Calculated properties

Compound	System	Method	Remark	Transition level above valence band of amorphous La2O3 (+2/0) [eV]
near-interface oxygen vacancy in a-La<sub>2</sub>O<sub>3</sub>/a-HfO<sub>2</sub>	5.2 Å deep in the a-HfO<sub>2</sub> layer measured from interface 2, bonded to 3 Hf	HISS	one site in one model; includes a wider rearrangement of the stack; not converged with the cell's size; a lower structure may be missing; the same calculation in HSE06 missed its lab check	4.14